compound & symmetry & method & rigidity modulus μ of the isotropic aggregate [GPa] & isotropic Young's modulus [GPa] & Poisson coefficient ν in the isotropic approximation & C$_{11}$ [GPa] & C$_{12}$ [GPa] & C$_{13}$ [GPa] & experimental value \\
\hline
Ca3Al2Si3O12 & Ia-3d & r2SCAN & 109 & 269 & 0.238 & 325 & 93.6 & 93.6 & shear modulus 104 GPa (garnet), Poisson's ratio 0.24 (grossular, isotropic mean value for mineral), C11 318.9 GPa (grossular garnet, single crystal, 300 K), C12 91.2 GPa (grossular, garnet, single crystal, 298 K, 99 mol% grossular) \\